Calculated properties

InGa2P3 (space group No. 156) by GGA-PBEsol => atomic volume 21.8 Å³ per atom
Mo2As2O (space group No. 166) by GGA-PBEsol => atomic volume 19.5 Å³ per atom
ordered CsCdBr1.5Cl1.5 (space group No. 166), (1+1) SL by PET-MAD-S 1.6 (machine-learned potential) => modulus of rigidity (Hill average) 15.45 GPa, Hill Young's modulus EH 39.61 GPa, ν_VRH 0.282, longitudinal sound speed in the polycrystalline material 3.390 km/s, vt (polycrystal) 1.869 km/s, Debye temperature from elastic wave velocities 196.5 K
Mg2AuAgZn2 (space group P-6m2) by MACE-MPA-0 (machine-learned potential) => atomic volume 17.6 Å³ per atom
Co2Ni2SiGe3 (space group P1), 2 + 2 superlattice by GGA-PBE => average distance from Co to its 10 nearest neighbors 2.544 Å
TaNbW4 (space group Cmmm), 1 + 1 superlattice by vdW-DF-C09 => D(E) averaged from about 0.4 eV below to about 0.4 eV above EF 0.477 states/eV per atom
SnP (space group No. 164) by GGA-PBE => D(E) averaged from about 0.4 eV below to about 0.4 eV above EF 0.221 states/eV per atom
LaPd2GaSb (space group Pma2), 2 + 2 superlattice by PET-MAD-S 1.6 (machine-learned potential) => atomic volume 21.3 Å³ per atom